Simulation summary

RuHCl3* + H* -> RuCl3* + H2* on Ru (0001); optB88-vdW//rev-vdW-DF2 (remark: the same calculation in rev-vdW-DF2 missed its lab check; only an estimate, as no saddle converged; further bonds break past the saddle); activation energy relative to the separately adsorbed reactants 1.14 eV
the reaction Mo(acac)* + O* → Mo(CH3C(O)CC(CH3)O)* + OH* on Mo(110), acac: acetylacetonate; optB88-vdW//rev-vdW-DF2 (remark: the same calculation in rev-vdW-DF2 missed its lab check; the barrier may be far too high, as the path may not begin at the reactant's lowest pose); activation energy relative to the separately adsorbed reactants 1.82 eV
CH3CH* + O* -> CH2CH* + OH* on Rh (111); optB88-vdW//rev-vdW-DF2 (remark: the same calculation in rev-vdW-DF2 missed its lab check); activation energy relative to the separately adsorbed reactants 1.39 eV